double perovskite La<sub>2</sub>MgPtO<sub>6</sub> was studied in r2SCAN, where its 46 component of the elastic stiffness tensor in Voigt notation equals -5.9 GPa.
Within r2SCAN, orthorhombic ScTaC (Pmmn, orthorhombic) is found to have a 44 component of the elastic stiffness tensor in Voigt notation of 96.7 GPa, a 55 component of the elastic stiffness tensor in Voigt notation of 37.3 GPa and a 66 component of the elastic stiffness tensor in Voigt notation of 128 GPa.
Ba6PdAg5 (Cmmm) was studied in r2SCAN, where its 44 component of the elastic stiffness tensor in Voigt notation equals 11.2 GPa, its 55 component of the elastic stiffness tensor in Voigt notation equals 10.9 GPa and its 66 component of the elastic stiffness tensor in Voigt notation equals 12.3 GPa.
monoclinic TiTaO<sub>4</sub> (P2<sub>1</sub>/c, monoclinic) was studied in r2SCAN+U, where its 46 component of the elastic stiffness tensor in Voigt notation equals -55.9 GPa.
triclinic Rb<sub>2</sub>CuCr<sub>4</sub>O<sub>14</sub>·2H<sub>2</sub>O (P-1, triclinic) was studied in r2SCAN, where its 24 component of the elastic stiffness tensor in Voigt notation equals -1.4 GPa, its 25 component of the elastic stiffness tensor in Voigt notation equals -2.5 GPa, its 26 component of the elastic stiffness tensor in Voigt notation equals 6.9 GPa, its 34 component of the elastic stiffness tensor in Voigt notation equals -1.0 GPa, its 35 component of the elastic stiffness tensor in Voigt notation equals 5.4 GPa and its 36 component of the elastic stiffness tensor in Voigt notation equals 5.6 GPa.
Within r2SCAN, orthorhombic SrAu<sub>10</sub>Al<sub>2</sub> (Fmmm, orthorhombic) is found to have a 11 component of the elastic stiffness tensor in Voigt notation of 169 GPa, a 12 component of the elastic stiffness tensor in Voigt notation of 76.9 GPa, a 13 component of the elastic stiffness tensor in Voigt notation of 74.9 GPa, a 22 component of the elastic stiffness tensor in Voigt notation of 171 GPa, a 23 component of the elastic stiffness tensor in Voigt notation of 96.6 GPa and a 33 component of the elastic stiffness tensor in Voigt notation of 114 GPa.
Within r2SCAN, orthorhombic Ba<sub>2</sub>CuGe<sub>2</sub>Si (Fmmm, orthorhombic) is found to have a 44 component of the elastic stiffness tensor in Voigt notation of 33.9 GPa, a 55 component of the elastic stiffness tensor in Voigt notation of 48.5 GPa and a 66 component of the elastic stiffness tensor in Voigt notation of 33.6 GPa.
Within r2SCAN, orthorhombic lithium carbide (Li<sub>2</sub>C<sub>2</sub>) (Immm, orthorhombic) is found to have a 11 component of the elastic stiffness tensor in Voigt notation of 80.3 GPa, a 12 component of the elastic stiffness tensor in Voigt notation of 8.6 GPa, a 13 component of the elastic stiffness tensor in Voigt notation of 15.1 GPa, a 22 component of the elastic stiffness tensor in Voigt notation of 167 GPa, a 23 component of the elastic stiffness tensor in Voigt notation of 12.8 GPa and a 33 component of the elastic stiffness tensor in Voigt notation of 89.0 GPa.